Q: What does DFT (r2SCAN) give for CdGa4Sb4S (R3m)?
A: The bulk modulus K is 54 GPa.

Q: What does r2SCAN+U give for Ba2ScMoO6 (I4/mmm, No. 139)?
A: The bulk modulus K is 158 GPa.

Q: What does DFT (r2SCAN) give for Mn24Fe5 (Fmm2, No. 42)?
A: The bulk modulus K is 72 GPa.

Q: What does DFT (r2SCAN) give for Sr2Rh3Sn (R-3m, No. 166)?
A: The bulk modulus K is 100 GPa.

Q: What does r2SCAN+rVV10 give for PtPb2 (I4/mcm, No. 140)?
A: The bulk modulus K is 89 GPa.

Task: estimate the DFT (r2SCAN) result for Li2CuAlO4 (P2/m, No. 10).
Answer: bulk modulus K 145 GPa

Q: What does DFT (r2SCAN) give for LaOs2Si2 (I4/mmm, No. 139)?
A: The bulk modulus K is 139 GPa.

Q: What does DFT (r2SCAN) give for LuZr2N3 (Immm, No. 71)?
A: The bulk modulus K is 239 GPa.